Computed values

With PET-OMat-S (machine-learned potential), we obtain for MoO$_8$V$_3$ [#71] (remark: doubtful: it relaxed to a cell whose proportions differ from the given one's by over 8%) a bulk modulus B$_0$ of 216 GPa.

Calculations on Al$_6$In$_2$S$_3$Se$_3$Te$_2$ [#156] with MACE-MPA-0+D3(BJ) (machine-learned potential) yield a bulk modulus B$_0$ of 29 GPa.

With DFT-PBE, we obtain for Al$_4$GaInO$_{12}$Sc$_2$ [#2] a bulk modulus B$_0$ of 140 GPa.

With MACE-MPA-0 (machine-learned potential), we obtain for CoNiPt$_2$Si$_2$ [#160] a bulk modulus B$_0$ of 180 GPa.

Calculations on AlCTiW [#164] with PET-OMat-S (machine-learned potential) yield a bulk modulus B$_0$ of 159 GPa.

With DFT (LDA), we obtain for InMo [#221] a bulk modulus B$_0$ of 179 GPa.

With MACE-MPA-0 (machine-learned potential), we obtain for AsO$_{14}$P$_3$Si$_2$ [#1] a bulk modulus B$_0$ of 148 GPa.

With DFT-PBEsol, we obtain for MgO$_4$Sr [#14] a bulk modulus B$_0$ of 105 GPa.